First-principles data

At the HSE06 hybrid DFT level, Cu$_{2}$Ga$_{6}$AsP$_{3}$Te$_{4}$ in Fmm2, no. 42 shows a density of 5.286 g/cm³, a mean distance to the nearest neighbour of 2.462 Å, a lattice constant a of 8.095 Å, a lattice constant b of 8.097 Å, a lattice constant c of 23.46 Å and a mean distance from As to its 4 nearest neighbours of 2.472 Å.
According to DFT (PBEsol), Au$_{3}$In$_{3}$S$_{3}$Te$_{2}$Se in Cm, no. 8 has a density of 6.835 g/cm³, a mean distance to the nearest neighbour of 2.560 Å, a lattice constant a of 7.503 Å, a lattice constant b of 12.98 Å, a lattice constant c of 7.231 Å and a β of the conventional cell of 109.5 °.
According to r²SCAN+D3(BJ), ordered Sn$_{0.75}$Ge$_{0.25}$SSe$_{0.5}$Te$_{0.5}$ in Cm, no. 8 has a density of 5.147 g/cm³, a mean distance to the nearest neighbour of 2.567 Å, a lattice constant a of 12.71 Å, a lattice constant b of 7.245 Å, a lattice constant c of 9.240 Å and a β of the conventional cell of 132.6 °.
At the r²SCAN+rVV10 level, monoclinic Zr2Pt2Te3Se5 in Pm shows a density of 7.286 g/cm³, a mean distance to the nearest neighbour of 2.659 Å, a lattice constant a of 6.669 Å, a lattice constant b of 3.853 Å, a lattice constant c of 11.98 Å and a β of the conventional cell of 90.09 °.
According to r2SCAN meta-GGA, silver zinc tin sulfide in Pmc2$_{1}$, no. 26 has a density of 4.744 g/cm³, a mean distance to the nearest neighbour of 2.393 Å, a lattice constant a of 7.735 Å, a lattice constant b of 7.175 Å, a lattice constant c of 6.662 Å and a mean distance from Ag to its 4 nearest neighbours of 2.565 Å. When Ag2ZnSnS4 (pirquitasite, I-4) is measured, the density is 4.822 g/cm³ (calculated from X-ray cell, X-ray diffraction).
According to HSE06 hybrid DFT, Ba$_{3}$Sr$_{3}$TiO$_{8}$ in C2/m, no. 12 has a density of 5.111 g/cm³, a mean distance to the nearest neighbour of 2.319 Å, a lattice constant a of 10.29 Å, a lattice constant b of 10.33 Å, a lattice constant c of 7.234 Å and a β of the conventional cell of 134.1 °.
At the r2SCAN meta-GGA level, ordered Mg$_{0.25}$Cd$_{0.25}$Hg$_{0.5}$Te$_{0.125}$Se$_{0.875}$ in I4mm, no. 107 shows a density of 7.712 g/cm³, a mean distance to the nearest neighbour of 2.814 Å, a lattice constant a of 5.688 Å, a lattice constant c of 23.38 Å, a mean distance from Te to its 6 nearest neighbours of 2.908 Å and a mean distance from Se to its 6 nearest neighbours of 2.866 Å.
At the r2SCAN meta-GGA level, Zr$_{2}$TiCo$_{3}$Cu$_{6}$ in Fmmm, no. 69 shows a density of 8.427 g/cm³, a mean distance to the nearest neighbour of 2.460 Å, a lattice constant a of 5.016 Å, a lattice constant b of 8.220 Å, a lattice constant c of 15.07 Å and a mean distance from Zr to its 12 nearest neighbours of 2.661 Å.
At the HSE06 hybrid DFT level, ordered Ba$_{0.5}$Sr$_{0.5}$Sn$_{2}$O$_{3}$ in Amm2, no. 38 shows a density of 5.548 g/cm³, a mean distance to the nearest neighbour of 2.161 Å, a lattice constant a of 7.972 Å, a lattice constant b of 6.169 Å, a lattice constant c of 9.687 Å and a mean distance from Ba to its 5 nearest neighbours of 2.765 Å.
At the DFT (PBEsol) level, KNa5P2 in P-6m2 shows a density of 1.770 g/cm³, a mean distance to the nearest neighbour of 2.880 Å, a lattice constant a of 5.180 Å, a lattice constant c of 8.719 Å, a mean distance from Na to its 9 nearest neighbours of 3.234 Å and a mean distance from K to its 9 nearest neighbours of 3.233 Å.
At the r2SCAN meta-GGA level, Ti$_{4}$Mo$_{2}$NiRh in P4/mmm, no. 123 shows a density of 7.681 g/cm³, a mean distance to the nearest neighbour of 2.674 Å, a mean distance from Ni to its 8 nearest neighbours of 2.673 Å and a mean distance from Rh to its 8 nearest neighbours of 2.676 Å.
At the r2SCAN meta-GGA level, ZrNbTiGe2 in Cmmm shows a density of 7.215 g/cm³, a mean distance to the nearest neighbour of 2.633 Å, a lattice constant a of 9.665 Å, a lattice constant b of 9.787 Å, a lattice constant c of 3.672 Å and a mean distance from Zr to its 6 nearest neighbours of 2.771 Å.